DFT results

| crystal | symmetry | system | method | result |
|---|---|---|---|---|
| Y2PtAg | P4/mmm | - | SCAN | density of states within about 0.2 eV of the Fermi level 0.600 states/eV per atom; mean Fermi velocity 6.463 10⁵ m/s |
| BaLiSb2Tl | I-4m2 | in the unit cell of LiBaInSb2 | MGGAC | density of states within about 0.2 eV of the Fermi level 0.051 states/eV per atom |